Q: What does hybrid DFT (HSE06) give for IrMn<sub>3</sub>Ag<sub>2</sub> (space group Pm)?
A: The net spin moment is 0.72 μB per atom.

Task: estimate the MACE-MPA-0 (machine-learned potential) result for Ti2WCr2Mo (space group C2/m).
Answer: min. optical phonon freq. at Γ (imag. as negative) 119.5 cm⁻¹

Task: estimate the RPA@PBEsol result for Sc<sub>2</sub>InS (space group R-3m) (remark: doubtful: it includes the strain energy of another functional's geometry).
Answer: enthalpy of formation -1.27 eV/atom

Task: estimate the DFT (r2SCAN) result for Ti<sub>3</sub>Si<sub>5</sub>C<sub>8</sub> (space group P3m1).
Answer: enthalpy of formation -0.26 eV/atom